First-principles data

Q: What does MACE-MPA-0 (machine-learned potential) give for Zr₂Ta₅C₇ in C2/m (+1.6% uniaxial strain along [001])?
A: The energy relative to the unstrained structure is 5.186 meV per atom and the uniaxial stress σ (positive in tension) is 8.822 GPa.

Task: estimate the PET-MAD-S 1.6 (machine-learned potential) result for Hf₃Ge₂ in P4/mbm (+3.6% uniaxial strain along [110], other dimensions held).
Answer: energy relative to the unstrained structure 13.43 meV per atom and uniaxial stress σ (positive in tension) 6.233 GPa